Sr2LaGaSe5 in Cmc21, #36
functional: r2SCAN+rVV10
average volume per atom: 28.0 Å3/atom

K3CuZn2F9 in C2/m, #12
functional: r2SCAN+U
formation energy from the elements: -2.70 eV per atom

CrAu5 in C2/m, #12
functional: r²SCAN
bare plasma frequency ω_pl: 5.16 eV
rms band velocity at the Fermi level: 7.95 ×10⁵ m/s
ρλ: 15.4 ×10⁻¹⁶ Ω m²
lowest free-carrier plasma energy: 4.53 eV
maximum plasma energy ħω_p: 5.78 eV
product of resistivity and electron mean free path along the most favourable axis: 12.7 ×10⁻¹⁶ Ω m²

Sc11Rh4 in Fm-3m, #225
functional: r²SCAN
net magnetization: 0.03 μB per atom

Sr3Ga5 in Cmcm, #63
functional: r²SCAN
bare Drude plasma energy: 2.64 eV
unscreened plasma energy (minimum over polarisation directions): 1.94 eV
lowest plasmon frequency: 11.99 eV
solar energy absorption of an opaque layer: 46 %
light transmittance τ_v of a 10 nm layer: 17 %
spectral width of the indefinite-permittivity range: 0.00 eV

La5Rh2Au5 in C2/m, #12
functional: r²SCAN
average Bader charge of La: 1.53 e
average Bader charge of Rh: -0.91 e
average Bader charge of Au: -1.17 e

half-Heusler DyPtBi
functional: r²SCAN
average Bader charge of Dy: 1.65 e
average Bader charge of Pt: -1.48 e
average Bader charge of Bi: -0.17 e

Cs3Cu2HgF9 in C2, #5
functional: r2SCAN+U
E_hull: 22 meV/atom
calculated density: 5.95 g cm⁻³
DFT+SOC formation energy: -2.308 eV per atom

ZrCu9In2 in R-3m, #166
functional: r²SCAN
ε″ (interband, 3 eV): 11
ε″ (interband, 5 eV): 7.4

FeAs2O in Pmc21, #26
functional: r2SCAN+rVV10
valence band DOS mass: 5.6 m₀
N_V (300 K): 3.3e+20 cm^-3
VB1–VB2 splitting in the spin channel of the VBM: 0.02 eV

Y2Au4Zn3In in P-4m2
functional: r²SCAN
N_4d(E_F) of Y in states/(eV·Y atom): 1.00
N_5d(E_F) of Au in states/(eV·Au atom): 0.084
N_3d(E_F) of Zn in states/(eV·Zn atom): 0.010
N_5s(E_F) of In in states/(eV·In atom): 0.057
N_5p(E_F) of In in states/(eV·In atom): 0.73

CsBiS2 in R-3m
functional: r2SCAN shifted to the HSE06 gap + spin-orbit coupling
refractive index n (λ → ∞): 2.83
clamped-ion dielectric permittivity ε(∞): 8.01
RI at 589 nm: 3.51
long-wavelength refractive-index anisotropy: 0.252
birefringence at 589 nm: 0.596
optical absorption edge at 1 μm⁻¹ (direct transitions only): 1.94 eV

SrGa2Si2O8 in P21/c
functional: r²SCAN
average Bader charge of Sr: 1.72 e
average Bader charge of Ga: 1.99 e
average Bader charge of Si: 3.32 e
average Bader charge of O: -1.54 e

MgZnZrO4 in Imma, #74
functional: r²SCAN
formation energy from the elements: -2.84 eV per atom

La4Pb3 in I-43d
functional: r²SCAN
bare plasma frequency ω_pl: 0.52 eV
rms band velocity at the Fermi level: 3.17 ×10⁵ m/s
ρλ: 682 ×10⁻¹⁶ Ω m²

Rh3Si in Pnma, #62
functional: r²SCAN
DOS at E_F: 0.53 per eV per atom